LaLu3N2Se2F2 [Cm] was studied in r2SCAN, where its hole eff. mass (directional harmonic avg.) equals 0.755 m_e, its largest normal-mode wavenumber at the simulation cell's Brillouin-zone center equals 596.7 cm⁻¹ and its mixing energy relative to La2NSeF and Lu2NSeF in the C2/m structure equals 52.96 meV per atom.